DFT results

Formula, Space group, System, Functional, Work function φ [eV]
In1 Ni1 Pd1 Y1, "F4̄3m, no. 216", "(1 1 0) surface, 9.3 Å slab", PBEsol, 3.47